hexagonal TaRu3 [#194] was studied in r2SCAN, where its Ru quadrupolar coupling magnitude equals 25.8 MHz and its highest NQR transition frequency for Ru equals 7.46 MHz.
tetragonal Mn2Ni9Te [#123] was studied in r2SCAN, where its magnetic moment per atom equals 1.04 μB per atom.
orthorhombic Sr3MgRh3 [#63] was studied in r2SCAN, where its E_form equals -0.31 eV/atom.
Within r2SCAN, trigonal ScNi8In3 [#156] is found to have a density of electronic states at ε_F of 0.80 per eV per atom.
The 121Sb Mössbauer spectrum of Cr2Sb3 [C2/m] was studied in r2SCAN, where its average Mössbauer isomer shift (IS) referenced to InSb equals -0.48 mm/s.
Within r2SCAN, ScMgZn17 [R3m] is found to have a density of electronic states at ε_F of 0.23 per eV per atom.
Within r2SCAN, BaZr2As2O [P4/mmm] is found to have an optical dielectric constant (real part, 633 nm) of 5.7 and an imaginary part of the relative permittivity at 633 nm of 6.5.
Within r2SCAN+rVV10, monoclinic TiTeSe4 [#12] is found to have an electron effective mass m* of 0.67 m_e.
orthorhombic Y3MgAgAu2Ga2 [#38] was studied in r2SCAN, where its 11 component of the elastic stiffness tensor in Voigt notation equals 98.9 GPa, its 12 component of the elastic stiffness tensor in Voigt notation equals 88.4 GPa, its 13 component of the elastic stiffness tensor in Voigt notation equals 71.2 GPa, its 22 component of the elastic stiffness tensor in Voigt notation equals 118 GPa, its 23 component of the elastic stiffness tensor in Voigt notation equals 55.0 GPa and its 33 component of the elastic stiffness tensor in Voigt notation equals 129 GPa.
Within r2SCAN, orthorhombic Ti3Mn [#63] is found to have a first-neighbor distance r(Ti–Mn) of 2.71 Å and a shortest Ti–Ti bond length of 2.74 Å.
Within r2SCAN+U, nickelpicromerite (K2Ni(SO4)2·6H2O) is found to have an electron m* (∥ b) of 25 m_e and an electron effective mass along the c axis of 46 m_e.
Within r2SCAN, orthorhombic Ca5PtAu2 [#55] is found to have an optical reflectivity R at 450 nm of 62 %, an optical reflectivity R at 550 nm of 66 %, an optical reflectivity R at 633 nm of 66 % and an optical reflectivity R at 650 nm of 66 %.